AlSb(110) with a LaMg₂(110) overlayer was studied in r²SCAN+rVV10 (remark: this method failed a lab check: work of separation), where its work of separation (WoS) equals 1.71 J/m^2.

Pb(111) on SrO-ended SrTiO3(001) (cubic perovskite structure) was studied in r²SCAN+rVV10 (remark: this method failed a lab check: a work of adhesion's change between two substrates), where its interfacial cleavage energy equals 0.51 J/m^2, its W_adh (upper limit 2 × metal surface energy) equals 0.51 J/m^2 and its wetting angle equals 84 degrees.

Within r²SCAN+rVV10, Ag(111) on WB(112) (α-MoB structure) is found to have an interfacial cleavage energy of 2.41 J/m^2, a W_adh (upper limit 2 × metal surface energy) of 2.41 J/m^2, a wetting angle of 18 degrees and an interlayer distance at the interface of 2.05 Å.

the Zr₅Te₄(100)/SiGe(110) contact was studied in r²SCAN+rVV10 with HSE06 band edges (remark: this method failed a lab check: a barrier's change between two metals on one substrate), where its n-type SBH equals 0.81 eV and its p-type SBH equals 0.20 eV.

Re2P on β-Ga2O3(001) was studied in r2SCAN meta-GGA, where its interfacial energy equals 1.56 J/m^2.

Within r²SCAN+rVV10, monoclinic HfO₂(11-1) with a Sc₂C(01-11) overlayer (remark: this method failed a lab check: work of separation) is found to have a work of separation (WoS) of 2.28 J/m^2.

Within r2SCAN meta-GGA, C_N at the Pd(001)/GaN(0001) interface (sheet concentration of 1.42×10¹⁴ atoms/cm²) (remark: the reference site may not be converged; a lone dopant may differ; an idealized interface; this method failed its lab check on Si and Ge) is found to have an energy to transfer the dopant from the GaN interior to the interface of -1.07 eV.

Sb2Te3 on MoSi2N4 was studied in r²SCAN+rVV10, where its interfacial binding energy (Eb) equals 16.26 meV/Å², its van der Waals gap equals 3.527 Å and its interface dipole (ID) equals 0.17 eV.